Simulation summary

We ran r²SCAN on TiGaGe (Cmcm) and found that its colour CIELAB (L*) is 78, its colour CIELAB (a*) is -3, its colour CIELAB (b*) is 2 and its colour CIELAB (C*) is 3.

We ran r²SCAN on Sc2Mg2CuAgAu2 (P-4m2) and found that its colour CIELAB (L*) is 76, its colour CIELAB (a*) is 2, its colour CIELAB (b*) is 10 and its colour CIELAB (C*) is 10.

We ran r2SCAN+rVV10 on NiCo2Te6 (P-31m) and found that its colour CIELAB (L*) is 79, its colour CIELAB (a*) is -2, its colour CIELAB (b*) is 0.00 and its colour CIELAB (C*) is 2.

We ran r²SCAN on BaMg8Ag4 (I4/mmm) and found that its colour CIELAB (L*) is 88, its colour CIELAB (a*) is 1, its colour CIELAB (b*) is 4 and its colour CIELAB (C*) is 4.

We ran r²SCAN on CaYPt2 (Amm2) and found that its colour CIELAB (L*) is 77, its colour CIELAB (a*) is -1, its colour CIELAB (b*) is 2 and its colour CIELAB (C*) is 2.

When Ag3Zn4 (Immm) is calculated with r²SCAN, the colour CIELAB (L*) is 88, the colour CIELAB (a*) is 0.00, the colour CIELAB (b*) is 3 and the colour CIELAB (C*) is 3.

We ran r2SCAN+rVV10 on BaAgAuSb2 (P4/nmm) and found that its colour CIELAB (L*) is 71, its colour CIELAB (a*) is -2, its colour CIELAB (b*) is -4 and its colour CIELAB (C*) is 4.

We ran r²SCAN on CaZr4Zn5 (P4/mmm) and found that its colour CIELAB (L*) is 79, its colour CIELAB (a*) is -2, its colour CIELAB (b*) is 2 and its colour CIELAB (C*) is 3.

When Pd20Sb7 (R-3) is calculated with r²SCAN, the colour CIELAB (L*) is 78, the colour CIELAB (a*) is 0.00, the colour CIELAB (b*) is 7 and the colour CIELAB (C*) is 7.

We ran r²SCAN on Sc4MgRhIr2 (R-3m) and found that its colour CIELAB (L*) is 75, its colour CIELAB (a*) is 4, its colour CIELAB (b*) is 17 and its colour CIELAB (C*) is 17.

When low-temperature phase MnBi (P63/mmc) is calculated with r²SCAN, the colour CIELAB (L*) is 76, the colour CIELAB (a*) is -3, the colour CIELAB (b*) is -2 and the colour CIELAB (C*) is 3.

We ran r²SCAN on Ba2Au5Zn5 (Amm2) and found that its colour CIELAB (L*) is 82, its colour CIELAB (a*) is 0.00, its colour CIELAB (b*) is 6 and its colour CIELAB (C*) is 6.

When CaZn3Ga2 (C2/m) is calculated with r²SCAN, the colour CIELAB (L*) is 81, the colour CIELAB (a*) is 1, the colour CIELAB (b*) is -1 and the colour CIELAB (C*) is 1.

When alpha-PdBi2 is calculated with r²SCAN, the colour CIELAB (L*) is 84, the colour CIELAB (a*) is 0.00, the colour CIELAB (b*) is 0.00 and the colour CIELAB (C*) is 0.00.

When Sr2Cu4AgGe3 (P-4m2) is calculated with r²SCAN, the colour CIELAB (L*) is 79, the colour CIELAB (a*) is 1, the colour CIELAB (b*) is 7 and the colour CIELAB (C*) is 7.

We ran r²SCAN on La3PdAl3Ge2 (P-62m) and found that its colour CIELAB (L*) is 79, its colour CIELAB (a*) is 0.00, its colour CIELAB (b*) is 2 and its colour CIELAB (C*) is 2.

We ran r²SCAN on Nb2MoMn (Fm-3m) and found that its colour CIELAB (L*) is 81, its colour CIELAB (a*) is -3, its colour CIELAB (b*) is -1 and its colour CIELAB (C*) is 3.

We ran r²SCAN on Ni3Zn2Si (Cmmm) and found that its colour CIELAB (L*) is 74, its colour CIELAB (a*) is 3, its colour CIELAB (b*) is 9 and its colour CIELAB (C*) is 10.

When Ni2RuSe4 (P-1) is calculated with r²SCAN, the colour CIELAB (L*) is 75, the colour CIELAB (a*) is 1, the colour CIELAB (b*) is 4 and the colour CIELAB (C*) is 4.

When Zr5Nb (P-62m) is calculated with r²SCAN, the colour CIELAB (L*) is 84, the colour CIELAB (a*) is -1, the colour CIELAB (b*) is 2 and the colour CIELAB (C*) is 2.

When BaNiRhAs2 (I-4m2) is calculated with r²SCAN, the colour CIELAB (L*) is 65, the colour CIELAB (a*) is 2, the colour CIELAB (b*) is -1 and the colour CIELAB (C*) is 3.

We ran r²SCAN on Ir2SnGe (Pmmn) and found that its colour CIELAB (L*) is 77, its colour CIELAB (a*) is -1, its colour CIELAB (b*) is 4 and its colour CIELAB (C*) is 4.

When La2In5Bi5 (C2/m) is calculated with r2SCAN+rVV10, the colour CIELAB (L*) is 84, the colour CIELAB (a*) is 0.00, the colour CIELAB (b*) is 1 and the colour CIELAB (C*) is 1.

We ran r²SCAN on Ti3Rh2Pt2 (C2/m) and found that its colour CIELAB (L*) is 79, its colour CIELAB (a*) is 0.00, its colour CIELAB (b*) is -1 and its colour CIELAB (C*) is 1.

We ran r²SCAN on La2Zn3AlGe4 (P-4m2) and found that its colour CIELAB (L*) is 82, its colour CIELAB (a*) is 0.00, its colour CIELAB (b*) is 1 and its colour CIELAB (C*) is 1.

When Rh6PdPt (C2/m) is calculated with r²SCAN, the colour CIELAB (L*) is 92, the colour CIELAB (a*) is 0.00, the colour CIELAB (b*) is 2 and the colour CIELAB (C*) is 2.

When HfZrPd4Ga2 (P-6m2) is calculated with r²SCAN, the colour CIELAB (L*) is 69, the colour CIELAB (a*) is -4, the colour CIELAB (b*) is -11 and the colour CIELAB (C*) is 12.

We ran r²SCAN on Sc2Nb3Ge3 (Amm2) and found that its colour CIELAB (L*) is 77, its colour CIELAB (a*) is -1, its colour CIELAB (b*) is 5 and its colour CIELAB (C*) is 5.

We ran r²SCAN on ScPtGa4 (Cmcm) and found that its colour CIELAB (L*) is 82, its colour CIELAB (a*) is 0.00, its colour CIELAB (b*) is 0.00 and its colour CIELAB (C*) is 0.00.

We ran r²SCAN on SrPd (Cmcm) and found that its colour CIELAB (L*) is 72, its colour CIELAB (a*) is 1, its colour CIELAB (b*) is 1 and its colour CIELAB (C*) is 2.

We ran r²SCAN on La2RhAl3 (R-3m) and found that its colour CIELAB (L*) is 81, its colour CIELAB (a*) is -1, its colour CIELAB (b*) is 3 and its colour CIELAB (C*) is 3.

We ran r²SCAN on Y2AuGa (P21/m) and found that its colour CIELAB (L*) is 79, its colour CIELAB (a*) is -3, its colour CIELAB (b*) is 12 and its colour CIELAB (C*) is 12.